Computed values

Calculations on the initial uptake of MoOF4 with no inhibitor on amorphous Si₃N₄ film surface (4.3 NH₂/nm² and 4.3 NH/nm²) against amorphous SiO₂ film surface (4.1 OH/nm²) (gas-phase precursor at a pressure of 10 Pa) with transition-state theory on rev-vdW-DF2//r2SCAN+rVV10 (no better than guessing on published processes) (remark: this method missed its lab check on sticking probabilities; first steps on ideal surfaces, not a film's selectivity; one patch of a glass that a learned potential made; the slab has a lower form; this approach missed its lab check on selectivity) yield a log10 of the uptake rate ratio of Si₃N₄ to SiO₂ at 250 °C of 0.7, a log10 of the uptake rate ratio of Si₃N₄ to SiO₂ at 400 °C of 1.4 and a log10 of the uptake rate ratio of Si₃N₄ to SiO₂ at 550 °C of 1.8.